Computed values

wurtzite GaN, interstitial Co atom (Co(i)), charge +1, spin 1, about C3v symmetry, nucleus: Ga with 4 N at 1.94 to 1.97 Å, 3.98 Å from the atom with the most spin, mean of 3 alike / r2SCAN on HSE06 geometries (remark: the isotropic part lacks core polarization; in a test radical the isotropic part was over 25% off the all-electron value) / ⁶⁹Ga isotropic hyperfine coupling: 15.7 MHz / axial hyperfine coupling constant b of ⁶⁹Ga (with A∥ = a + 2b): 1.34 MHz